Calculated properties

crystal & system & method & remark & electron capture cross-section σ$_{n}$ at 300 K via direct multiphonon emission, defect charge q = -1 before capture [cm²] \\
\hline
wurtzite GaN & $\mathrm{H_{i}}$-$\mathrm{V_{Ga}}$, total spin moment of 1 μB in the -1 charge state and 0 μB in the -2 charge state & DD-r2SCAN + one-dimensional multiphonon theory with HSE06 coupling & other routes probably dominate; depends on where the coupling is taken; such values missed their lab check badly, and real capture can be far faster & 5.1e-22 \\